Calculated properties

We ran HISS on an O vacancy occupied by a single H atom in amorphous In-Ga-Zn-O (In:Ga:Zn = 5:1:6) (remark: a learned potential made the glass; not checked against measurements) and found that its site-to-site variation (standard deviation) of the reaction energy per H, vacancy (q = 0) filled from H2 gas to give the filled vacancy (q = +1), Fermi level at CBM is 0.36 eV.

When the band of the Hf-Cl stretch of Cl bonded to Hf (2 modes per cell) at the reacting site after the step O-HfCl3* + MeNH2 → O-HfCl2(NHMe)* + HCl (earlier: HfCl4 binds at O-H and loses Cl as HCl) on α-cristobalite SiO2(101) with 4.9 single silanols per nm² (1.6 nm² cell) is calculated with DFT (PBEsol) (remark: not checked against measurements; another conformer than in r2SCAN+rVV10; the product may have lower forms; less sure, as it couples to atoms that were held; rough, from few k-points), the infrared intensity per cell, sum of the two in-plane polarizations is 41 km/mol.

We ran RPBE on r2SCAN geometries on the recoil ejection of Cu from the surface of initially bare Cu(111), then modified (added H: 4.6 per nm²) (kick along the outward normal to the Cu atom, which has 9 Cu-Cu and 2 Cu-H bonds to the surface and lies 0.91 Å below the highest atom, 0.66 nm² cell at 0 K) (remark: the same calculation in r2SCAN missed its lab check on differences between elements' cohesive energies) and found that its unrelaxed removal energy of neutral Cu (all atoms fixed) is 3.78 eV.

We ran r2SCAN+rVV10//rev-vdW-DF2 on the reaction Nb(CH3)3Cl2* → Nb(CH3)2Cl2* + CH3* on Si-terminated NbSi2(10-12) precovered with 7.8 Cl per nm² (1.53 nm² cell) (remark: the same calculation in rev-vdW-DF2 missed its lab check on clean surfaces' barriers; the surface itself rearranges; an adsorbed state may be short-lived; the layer has a lower arrangement that the search missed; DFT didn't follow the whole path) and found that its energy barrier for the surface reaction from the adsorbed initial state is 0.63 eV.

We ran r2SCAN molecular dynamics on one impact of a neutral 25 eV Ar atom on surface-fluorinated monoclinic HfO2(-111) (F areal density 18.3 nm⁻²) (incident at 30° from the normal, on a line that passes 1.72 Å from F 1.0 Å above the top and 1.09 Å from Hf 0.5 Å below the top, slab at 0 K) (remark: one trajectory, not a mean) and found that its end-of-run kinetic energy of the non-escaping atoms at t = 252 fs is 7.63 eV, its potential energy change at the end of the simulation (252 fs) is 9.74 eV and its accumulated damping loss E_damp to the surrounding solid at the last time step (t = 252 fs) is 5.27 eV.

We ran r2SCAN+rVV10 on the reaction Ta(NMe2)5 → Ta(NMe2)4* + NMe2* (dissociative adsorption) on clean rhodium (111) surface (0.99 nm² cell) (remark: not checked against measurements; r2SCAN+rVV10's magnetism here may be an artefact) and found that its ΔE_ads before reaction (negative if bound) is -2.42 eV, its reaction energy ΔE, separated reactants → product is -2.38 eV and its reaction energy relative to the separated reactants, product at the best site found is -3.53 eV.

We ran rev-vdW-DF2//r2SCAN+rVV10 on the reaction OH* + NH3 → NH2* + H2O (surface group's replacement) on hydroxylated wurtzite ZnO(0001) with 5.6 bridging OH/nm² (1.08 nm² cell) (remark: not checked against measurements; the polar slab has an unscreened field) and found that its ΔE_ads before reaction (negative if bound) is -1.06 eV.

We ran RPBE on Ta_4 cluster on the clean RuAl(110) surface (lowest form found, unreacted with the surface) (remark: the same calculation in r2SCAN+rVV10 missed its lab check) and found that its energy per atom to break the cluster up completely into isolated adatoms on the surface is -0.04 eV, its energy to remove one atom from the cluster as an isolated adatom is 0.13 eV, its formation energy per atom relative to the bulk metal is 0.80 eV, its per-atom atomisation energy of the adsorbed cluster into gas-phase atoms, leaving the clean slab is 6.68 eV and its E_frag (2 + 2 atoms, fragments adsorbed) is 1.00 eV.

We ran LAK on r2SCAN geometries on an In atom (bonded to 6 O; 3.02 Å from the defect) at interstitial H (charge -1; as H on metal; nearest metals In at 1.9 Å, In at 2.0 Å, In at 2.8 Å, In at 3.0 Å and In at 3.3 Å) in a-In2O3 (remark: such values missed their lab check, which had only other elements; a learned potential made the glass; usually not the lowest form at this charge) and found that its C_Q (e²qQ/h) of ¹¹⁵In is -264 MHz.

When a Zn atom (bonded to 4 O at 1.88 to 2.13 Å; 3.4 Å from the defect's centre; 4.0 Å into the amorphous InGaZn4O7 from the interface) at N on O's site with added H (charge +5; spin moment 1 μB; 6.7 Å into the amorphous InGaZn4O7 from the interface) in a stack of a-Al2O3-coated a-InGaZn4O7 is calculated with r2SCAN ΔSCF on HSE06 geometries (remark: atoms' shifts narrowly missed their lab check; one small model of the interface; the mean of any spin-split line; includes a wider rearrangement of the stack; an unsure alignment; atoms move off their sites), the Zn 2p binding energy shift relative to the average inside the defect-free amorphous InGaZn4O7 is 1.35 eV.

We ran r2SCAN+rVV10 on the band of the antisymmetric C-H stretch of CH3 bonded to O (4 modes per cell) at the reacting site after the step O-H* + SiPh(OMe)3 → O-SiPh(OMe)2* + MeOH on hydroxylated α-Al2O3(0001) (15.3 bridging OH/nm²) (1.4 nm² cell) (remark: such values missed their lab check in r2SCAN+rVV10; the product may have lower forms) and found that its lowest harmonic frequency in the band is 3062 cm-1, its highest harmonic normal-mode frequency within the band is 3093 cm-1, its ν̃_harm (E ⊥ surface) is 3080 cm-1 and its harmonic frequency for in-plane polarization is 3072 cm-1.

When N substituting for O near the a-HfO2/a-InGaZn4O7 interface (2.8 Å into the amorphous HfO2 from interface 2, at a site bonded to 3 Hf + 1 Zn) is calculated with HISS (remark: one site in one model; a metastable level in HSE06; includes a wider rearrangement of the stack; not converged with the cell's size; the same calculation in HSE06 missed its lab check), the trap energy ET − EV for the +5/+4 transition, with respect to the a-InGaZn4O7 valence band is 2.24 eV, the trap energy ET − EV for the +4/+3 transition, with respect to the a-InGaZn4O7 valence band is 2.87 eV and the trap energy ET − EV for the +1/0 transition, with respect to the a-InGaZn4O7 valence band is 2.97 eV.

When a Ta-for-In substitution (TaIn) in zinc-blende indium phosphide (F-43m, cubic) (in its lowest form at each charge) is calculated with r2SCAN meta-GGA, the (+/2+) level relative to the valence band maximum is 0.40 eV, the pressure dependence of the (+2/+1) level above EV, d(ET − EV)/dP is -23 meV/GPa and the pressure coefficient of the (+2/+1) transition level relative to the conduction band, as depth below the CBM is 108 meV/GPa.

When a Ga atom (with a share of the trapped electrons; neighbours O at 1.87, 1.89 and 2.01 Å; nearest metal Zn at 2.66 Å; 1.46 Å from the defect) at an O vacancy with one H 2.3 Å away (charge -1; as H on metal; the missing O was bonded to 1 Ga and 3 Zn; the metals nearest to the vacant site are Ga at 1.5 Å, Zn at 1.7 Å, Zn at 1.7 Å, Zn at 2.6 Å and In at 3.4 Å) in amorphous InGaZnO_x (In/Ga/Zn molar ratio 1/3/6) is calculated with HSE06 ΔSCF on r2SCAN geometries (remark: not checked against measurements; a learned potential made the glass; metals trap two of the electrons, and in HSE06 such forms are almost never as stable as charge +1; without the cell's charged background, about 0.2 eV higher per unit of positive charge), the ΔBE(Ga 2p) relative to the Ga mean in the defect-free film is -0.46 eV.

When a Ga atom (bonded to 4 O; to 5 O without the defect; 1.95 Å from the defect) at an O vacancy (charge +2; the missing O was bonded to 1 In and 2 Ga; nearest metals Ga at 2.0 Å, In at 2.6 Å, Zn at 2.8 Å, Ga at 2.8 Å and Ga at 3.2 Å) in underdense amorphous InGaZnO4 of density 5.24 g/cm³ is calculated with r2SCAN meta-GGA (remark: not checked against measurements; a learned potential made the glass; includes a lasting rearrangement of the glass; without the cell's charged background, about 0.2 eV higher per unit of positive charge; with the core hole its sign may differ), the Ga 1s XPS binding energy shift (initial-state approximation) referenced to the mean of all Ga sites in the defect-free film is -0.15 eV and the initial-state ΔBE(Ga 1s) vs. the same atom without the defect is 0.11 eV.

We ran r2SCAN meta-GGA on an interstitial O2 molecule in amorphous In-Ga-Zn oxide (In:Ga:Zn = 2:1:1) (remark: a learned potential made the glass; not checked against measurements, and a related check on crystals missed) and found that its standard deviation of the defect transition level between charge states 0 and -1 across sites neighbouring voids is 0.28 eV.